Q: What does DFT-PBEsol give for the MgLa$_2$Co$_2$(100) surface in C2/m (8.7 Å film)?
A: The WF is 2.95 eV.

Q: What does r²SCAN+D3(BJ) give for AgNCS in P2$_1$/m?
A: The avg. NN distance (S) is 1.632 Å.

Q: What does HISS give for the (010) surface of Cd4HgS4Te in Cm (6.3 Å film)?
A: The E$_{vac}$ − E$_{VBM}$ is 6.42 eV.

Task: estimate the r²SCAN+SOC result for a neutral Sc monovacancy in Sc$_3$Pd$_2$NiSn$_3$ in P$\bar{6}$2m (27-atom cell, from the pure elements) (remark: doubtful: it includes the strain energy of another functional's geometry).
Answer: defect formation enthalpy ΔH$_f$ 2.76 eV